DFT results

We ran r2SCAN on AgCaO2 (Pmma) and found that its width of hyperbolic range is 1.21 eV and its mean interband ε2 from 800 to 2500 nm is 0.51.